{"formula": "lithium aluminum diselenide", "sg": "R3m, No. 160", "xc": "PBE+D3(BJ)", "remark": "without LO-TO splitting", "highest phonon wavenumber at q = 0 (without LO–TO splitting) [cm^-1]": 467}
{"formula": "TiSi2O6", "sg": "C2, No. 5", "case": "under biaxial strain of +2% in the (100) plane, other dimensions fixed", "xc": "DFT-PBEsol", "remark": "without LO-TO splitting", "highest phonon wavenumber at q = 0 (without LO–TO splitting) [cm^-1]": 1110}
{"formula": "TaMoS4", "sg": "Pm, No. 6", "xc": "rev-vdW-DF2", "ΔHf [eV per atom]": -1.11}
{"formula": "hafnium zirconate", "sg": "P-4m2, No. 115", "case": "+1% (001) biaxial strain", "xc": "SevenNet-0 (machine-learned potential)", "elastic strain energy [meV per atom]": 3.756, "average in-plane normal stress (+ tensile, − compressive) [GPa]": 5.202}
{"formula": "LiAg3O2", "sg": "Ibam, No. 72", "case": "+1.5% (001) biaxial strain", "xc": "PET-OMAD-S (machine-learned potential)", "elastic strain energy [meV per atom]": 2.443, "average in-plane normal stress (+ tensile, − compressive) [GPa]": 1.890}
{"formula": "AsBNP", "sg": "P3m1", "xc": "revPBE+D3(BJ)", "V/N [Å3/atom]": 13.2}
{"formula": "Ge2V2Te5", "sg": "P-3m1, No. 164", "xc": "rVV10", "V/N [Å3/atom]": 27.2}
{"formula": "SrLa2TiO6", "sg": "R32, No. 155", "xc": "AM05", "V/N [Å3/atom]": 17.2}